Computed values

Co2Si3 (P6_3/mmc), (10-11) face, ISPIN = 1
functional: r2SCAN
surface energy: 1.86 J/m2